{"formula": "zero-bias MIM junction of FE Hf0.5Zr0.5O2(001) (Pca2_1) with W(110) on both sides", "case": "8 cation planes thick, ordered alloy, bcc W strained to fit the film, abrupt single-domain model, polarization counted from cubic fluorite, with 1/2 F added for each outermost cation at its top interface, polarized toward the top interface, planes counted from the interface that the polarization points away from", "xc": "r2SCAN+rVV10", "remark": "not checked against measurements", "average Bader charge of the cations in cation plane 7 [e]": 2.67, "average Bader charge of the cations in cation plane 8 [e]": 2.39}
{"formula": "gas-phase abstraction Ir(EtCp)(chd) + OH → Ir(cyclo[C(CH2CH2)CHCHCHCH])(chd) + H2O", "case": "chd: 1,3-cyclohexadiene", "xc": "PBE0-D3(BJ)//ωB97X-D3(BJ)", "remark": "the same calculation in ωB97M-V missed its lab check on activation energies", "doublet TS enthalpy relative to isolated reactants (T = 298 K) [kJ mol⁻¹]": -21.8}
{"formula": "fluorinated m-ZrO2(-111) with 18.0 F/nm²", "case": "reaction ZrCl* + 3 F* → Zr vacancy + ZrF3Cl(g) at a top Zr atom (originally bonded to already come out onto the surface, 6.4 Å from its site, and has 6 F), 1.33 nm² cell of a rebuilt version of the surface", "xc": "r2SCAN+rVV10", "remark": "not checked against measurements; the surface has many rebuilt forms, and lower ones may exist; the surface is metastable, as it has a lower form", "energy to desorb the etch product [eV]": 2.50}
{"formula": "gas-phase dissociative ionization e⁻ + HCOOMe → O2CH⁺ (rearranged) + CH3 + 2 e⁻", "case": "parent molecule: methyl formate", "xc": "PBE0-D3(BJ)//ωB97X-D3(BJ)", "0 K thermochemical threshold energy [eV]": 11.32}
{"formula": "TiO2:Ge (rutile, 2 Ge_Ti in 8 f.u.)", "case": "disorder modeled by one unstressed quasirandom cell, P1 space group, ideal rutile frame with b ≥ a", "xc": "DFT-PBEsol", "remark": "the same calculation in PBEsol on the r2SCAN+rVV10 structure missed its lab check", "high-frequency dielectric constant along a": 6.49, "ε∞ along b": 6.49, "electronic (ion-clamped) permittivity along c": 7.65}
{"formula": "Ge_Se substitutional impurity in free-standing monolayer GeSe with a puckered honeycomb lattice", "xc": "r2SCAN+rVV10 + spin-orbit coupling", "remark": "the same atoms are lower as another defect; such values missed their lab check", "donor level (+1/0) above Ev [eV]": -0.19, "donor level (+1/0) below Ec [eV]": 1.76, "(+1/0) charge transition level relative to the vacuum level [eV]": -5.16, "acceptor level (0/−1) above Ev [eV]": 1.03, "acceptor level (0/−1) below Ec [eV]": 0.54, "(0/-1) charge transition level relative to the vacuum level [eV]": -3.94}
{"formula": "SnO2 (P42/mnm) with W on 3.12% of the Sn sites (8.6×10²⁰ cm⁻³)", "case": "periodic array of neutral dopants, at the undoped r2SCAN lattice, no spin-orbit coupling", "xc": "TASK on r2SCAN geometries", "remark": "not checked against measurements; dopant states pin the Fermi level, so the carrier count is an estimate", "computed average majority-spin in-gap impurity band energy relative to the VBM [eV]": 1.94, "computed bottom of the majority-spin impurity band in the band gap, measured from the valence band maximum [eV]": 1.93, "computed E_top − E_VBM of the majority-spin in-gap impurity band [eV]": 1.95, "occupied fraction of the impurity-derived majority-spin gap states [%]": 100, "W character of the majority-spin in-gap impurity band [%]": 71, "fraction of the majority-spin in-gap impurity band localized on the nearest neighbors of W [%]": 9}
{"formula": "In in place of one Al atom in the top plane of the Al-terminated Al3Ti(110) surface", "xc": "RPBE on rescaled rev-vdW-DF2 geometries", "remark": "the same calculation in rev-vdW-DF2 missed its lab check on pure metals", "formation energy of substitutional In at the Al site relative to InH3(g) − 3/2 H2(g) and Al(s) [eV]": -1.73, "impurity segregation energy, E(this site) − E(same site type 5.4 Å deep) [eV]": -0.87}
{"formula": "acetylacetone (enol) adsorbed on Si0.5Ge0.5(100)-(2×1), with one Cl on each dimer atom", "case": "adsorbed as the whole molecule, 0.82 per square nanometre", "xc": "HSE06-D3//r2SCAN+rVV10", "remark": "not checked against measurements; one random arrangement of the alloy", "adsorption energy, negative when adsorption is favourable [eV]": -0.41}
{"formula": "gas-phase reaction e + N2H4 → N2H3 + H⁺ + 2e", "case": "parent molecule: hydrazine", "xc": "PBE0-D3(BJ)//ωB97X-D3(BJ)", "0 K thermochemical threshold energy [eV]": 16.91}
{"formula": "gaseous SiF2(NCO)", "case": "name: difluoro(isocyanato)silicon", "xc": "ωB97M-V//ωB97X-D3(BJ)", "root-mean-square orbital radius r_rms of the electron removed by vertical ionization [Å]": 1.7}
{"formula": "gas-phase dissociative electron attachment e⁻ + InCl2(StBu) → InCl(StBu) + Cl⁻", "xc": "PBE0-D3(BJ)//ωB97X-D3(BJ)", "remark": "not checked against measurements", "0 K thermochemical threshold energy [eV]": 0.23}
{"formula": "CH3CHCHC* dissociation to CH2CHCHC* + H* at the (10-11) surface of ruthenium", "xc": "optB88-vdW//rev-vdW-DF2", "remark": "not checked against measurements", "ΔE_rxn (species adsorbed separately) [eV]": -0.43}
{"formula": "NiAl intermetallic", "sg": "#221", "case": "ledge along [001] on the (110)-oriented surface, unreconstructed single-layer step, vicinal (320) surface, terrace width 10.1 Å, second most stable edge termination in PBEsol at mid-range chemical potentials, lowest-coordinated atom Ni (CN 8), deficit of 0.5 Al atoms per period relative to bulk and terraces, for the Ni atom with CN 8 (cutoff 2.98 Å)", "xc": "DFT-PBEsol", "displacement u⊥ from the bulk lattice site (normal to the vicinal plane, positive outwards) [Å]": -0.17, "average change from bulk in the lengths of bonds to neighboring atoms [%]": -2.4, "εd − EF (occupied states only) [eV]": -1.55}
{"formula": "fluorine incorporated in place of oxygen in an amorphous oxide of In, Ga and Zn in the atomic ratio 5:1:6", "case": "fourfold oxygen site, In–O bonds of 1.99, 2.19, 2.20 and 2.24 Å before substitution, εF at the CBM, ½F2 and ½O2 as references", "xc": "HISS", "remark": "a learned potential made the glass; not checked against measurements; one site in one model", "energy required to form the defect in charge state +1 [eV]": -0.43, "energy required to form the defect in charge state -1 [eV]": 0.07}
{"formula": "the gas-phase ion-pair formation e⁻ + TaCl3(NEtMe) → TaCl2(NEtMe)⁺ + Cl⁻ + e⁻", "xc": "B2GP-PLYP-D3(BJ)//ωB97X-D3(BJ)", "remark": "not checked against measurements", "0 K thermochemical threshold energy [eV]": 7.51}
{"formula": "the reaction Al(acac)(CH3)* → Al(CH3)* + acac* on Rh(211)", "case": "acac: acetylacetonate", "xc": "harmonic transition-state theory on r2SCAN+rVV10//rev-vdW-DF2", "remark": "the same calculation in rev-vdW-DF2 missed its lab check on barriers; DFT didn't follow the whole path; the slab's lower magnetic state isn't used", "log10(kf/s⁻¹) at 200 °C": -0.5, "log10(kf/s⁻¹) at 300 °C": 2.1, "log10(kf/s⁻¹) at 400 °C": 3.9, "log10 of the backward rate constant in site⁻¹ s⁻¹ at 300 °C and unit coverages": 4.8}
{"formula": "gaseous CF3SF5", "case": "name: trifluoromethylsulfur pentafluoride", "xc": "r2SCAN-D4//ωB97X-D3(BJ)", "remark": "not checked against measurements", "adiabatic ionization energy (cation is a weakly bound complex of fragments) [eV]": 10.20, "anion vertical electron detachment energy (VEDE) [eV]": 3.76}
{"formula": "In-Ga-Zn oxide (amorphous, 2:2:1 metal atomic ratio)", "case": "O atom (neighbours Ga at 1.84 Å (which has 4 O), In at 2.11 Å (5 O), In at 2.16 Å (5 O)), no defects, quench #4, broadening = 1 eV, energy calibrated to expt. ZnO peak", "xc": "r2SCAN with half a core hole", "remark": "such values missed their lab check; a learned potential made the glass", "rising-edge energy at 0.25 Mb in the O K-edge absorption spectrum [eV]": 531.68, "spectral centroid Ec of the oxygen K-edge absorption in the range 528 to 548 eV [eV]": 538.79, "energy position of peak 1 of 2 in the O K-edge X-ray absorption near-edge structure [eV]": 534.6, "photon energy of O K-edge absorption peak 2 of 2 [eV]": 537.0}
{"formula": "a-Al2O3 (7.2 OH/nm²)", "case": "tetrakis(dimethylamido)titanium adsorbed, 1.11 nm² periodic slab model", "xc": "ωB97M-V//r2SCAN+rVV10", "remark": "not checked against measurements; one patch of a glass that a learned potential made; the slab has a lower form", "E_ads of the molecule (negative = bound) [eV]": -1.72}
{"formula": "gas-phase reaction Al(EtCp) → Al(CH3) + cyclo[C(CH2)CHCHCHCH]", "xc": "PBE0-D3(BJ)", "remark": "the same calculation in ωB97M-V missed its lab check on main-group barriers; the saddle lies below the separated products", "ΔH‡(298 K), single step [kJ mol⁻¹]": 256.7, "single-step activation entropy at 298 K and 1 bar [J/(mol K)]": 5}
{"formula": "SiH2Cl2* dissociation to SiHCl2* + H* at the (110) surface of molybdenum", "xc": "harmonic transition-state theory on rev-vdW-DF2", "remark": "this method missed its lab check on barriers; it probably has a faster way to split; further bonds break past the saddle", "log10(kf/s⁻¹) at 200 °C": 13.0, "log10(kf/s⁻¹) at 300 °C": 13.0, "log10(kf/s⁻¹) at 400 °C": 13.0, "log10 of the backward rate constant in site⁻¹ s⁻¹ at 300 °C and unit coverages": 10.4, "log10 of the probability of reaction per surface impingement from the gas at 300 °C": 0.0}
{"formula": "the reaction MoO2(NH3)* → MoO2(NH2)* + H* on Mo/N-terminated β-Mo2N(001)", "xc": "RPBE//rev-vdW-DF2", "remark": "this method puts whole depositions too far uphill", "ΔE_rxn (species adsorbed separately) [eV]": -0.11}
{"formula": "W native oxide, modeled as a-WO3 with 4.1 OH/nm²", "case": "reaction O-H* + MoO2Cl2 → O-MoO2Cl* + HCl at a full inhibitor layer of ethanol (bound by EtOH + OH* → C2H5O* + H2O; 3.4 per nm²), A = 1.46 nm², P = 10 Pa", "xc": "transition-state theory on ωB97M-V//r2SCAN+rVV10", "remark": "not checked against measurements; one patch of a glass that a learned potential made; with estimated vibrations", "log10(r_net / s⁻¹) per site at 250 °C, competing reactions neglected": -3.3, "log10(r_net / s⁻¹) per site at 400 °C, competing reactions neglected": -2.6, "log10(r_net / s⁻¹) per site at 550 °C, competing reactions neglected": -2.1}
{"formula": "m-HfO2", "case": "H_i–S_O, charge +3, at a 3-fold site of O, C1 symmetry, atom: the defect's H, with 1 O and 1 Hf as neighbours", "xc": "DFT-r2SCAN", "highest single-atom vibrational wavenumber with all other atoms frozen [cm^-1]": 3414, "single-atom vibrational frequency along the axis of intermediate stiffness with all other atoms frozen [cm^-1]": 894, "lowest vibrational wavenumber from the single-atom partial Hessian (all other atoms frozen) [cm^-1]": 775}
{"formula": "SiC", "sg": "#186", "case": "substitutional Sc on the Si site at the (6,2) double Shockley stacking fault on the (0001) plane, 4H polytype, Zhdanov notation read towards the Si face, charge state -1, referenced to its bulk cubic site on the lower-energy side of the polar fault", "xc": "PBEsol on rescaled r2SCAN geometries (VASP)", "remark": "not checked against measurements; uncertain by about 0.01 eV from the potential step across the fault", "relative energy of the site in a cubic-stacked layer 0.9 Å from the fault centre towards the anion-terminated face [eV]": 0.380, "site energy ΔE in a cubic stacking environment, 1.6 Å from the centre of the planar defect towards the cation-terminated face [eV]": 0.314, "site energy ΔE in a cubic stacking environment, 4.1 Å from the centre of the planar defect towards the cation-terminated face [eV]": 0.229}
{"formula": "Ta(NH)Br3* → Ta(NH)Br2* + Br* on the N-terminated ε-TaN(10-11) surface", "xc": "rev-vdW-DF2", "remark": "this method puts whole depositions too far uphill", "ΔE_rxn (species adsorbed separately) [eV]": -1.05}
{"formula": "vacant O site with 2 additional H near the a-SiO2/a-InGaZnO4 interface (model #2)", "case": "distance from interface 1 into the amorphous InGaZnO4: 3.2 Å", "xc": "DFT-r2SCAN", "remark": "one site in one model; a nearby site is lower; a lower state of another sort isn't counted; a lower structure may be missing; the passivant doesn't stay bonded at the defect; binding against interstitial H probably comes from the glass's unlike sites, not an attraction; the defect moves or rebonds away from this site; an unsure charge correction; its depth differs with its charge; not checked against measurements", "E_bind (>0 if bound) with respect to 2 separate H_i at 5.0 Å inside a-InGaZnO4, EF at the a-InGaZnO4 mid-gap [eV]": 1.32}
{"formula": "the gas-phase dissociative ionization e⁻ + ScCp → Sc⁺ + Cp + 2 e⁻", "xc": "CCSD(T)//ωB97X-D3(BJ)", "remark": "not checked against measurements", "0 K thermochemical threshold energy [eV]": 10.17}
{"formula": "α-quartz SiO2", "sg": "P3221", "case": "Ga on Si's site next to P on Si's site, charge 0, C1 symmetry, atom: the defect's P, with 4 O as neighbours", "xc": "PBEsol at r2SCAN's lattice", "highest single-atom vibrational wavenumber with all other atoms frozen [cm^-1]": 810}
{"formula": "monoclinic HfO2(010) between TiN(001) electrodes with 3.7 more O per nm²", "case": "Hf atom (bonded to 5 O at 1.90 to 2.31 Å; 2.3 Å from the defect's centre; 3.0 Å into the monoclinic HfO2(010) from the electrode's outer plane) at an O vacancy (2.0 Å into the monoclinic HfO2(010) from the electrode's outer plane) in a stack", "xc": "PBEsol ΔSCF on r2SCAN geometries", "remark": "atoms' shifts narrowly missed their lab check; one small model of the interface; a lower structure may be missing; a final state screened by an electron from the metal, up to 1 eV under the poorly screened one; the shift's zero is unsure by a few tenths of an eV; the frozen core made Hf's shifts 21% too large in test molecules", "Hf 4f binding energy shift referenced to the average in defect-free monoclinic HfO2(010) at 3–5.5 Å from the metal [eV]": -0.17, "initial-state binding-energy shift ΔE_init of Hf 4f w.r.t. the site average in pristine m-HfO2(010) at a distance of 3 to 5.5 Å from the metal [eV]": 0.19, "screening part of the Hf 4f XPS chemical shift, measured from the mean line position 3–5.5 Å away from the metal in (010)-oriented monoclinic HfO2 with the defect absent [eV]": -0.36}
{"formula": "single Co adatom on free-standing monolayer h-BN with one B monovacancy under 4% biaxial tensile strain", "xc": "r2SCAN+rVV10", "remark": "not checked against measurements; the atom falls into the opening, which then holds it; leaving the opening costs more", "through-sheet diffusion barrier from where the atom lands [eV]": 0.00}